Simulation summary

* Ge3Si (space group P3m1), (11-20) surface, 6.0 Å film, hydrogen-capped: optB88-vdW IP 5.28 eV
* ordered GaTe0.25Se0.375S0.375 (space group No. 156): r2SCAN+D4 (remark: doubtful: it includes the strain energy of another functional's geometry) mixing energy relative to Ga4TeSe3 and Ga4TeS3 in the P3m1 structure 5.568 meV/atom
* ordered LiTa0.5Nb0.5O3 (space group No. 146), Nb_Ta^×, 40-atom simulation cell, with respect to the elemental phases: WC (remark: doubtful: it includes the strain energy of another functional's geometry) formation enthalpy 0.78 eV
* AuPt (11-20) (space group No. 166), 7.0 Å thick film: DFT (PBEsol) workfunction 5.10 eV
* ordered Zr0.25Ti0.75O2 (space group No. 21): DFT (PBE) mixing energy relative to TiO2 and ZrO2 in the I41/amd structure 18.24 meV/atom
* arsenous iodide (space group No. 162), two-dimensional crystal, layer number N = 1: HSE06+D3(BJ) (remark: doubtful: the k-points may have missed a band edge, or a crossing of bands) calculated smallest direct gap 3.005 eV
* SnAlCuO4 (space group No. 74): r2SCAN meta-GGA maximum atom-resolved spin moment 0.109 μB
* silver tetrachloroaluminate (space group No. 12): PBE+D3(BJ) formation energy from the elements -1.21 eV atom⁻¹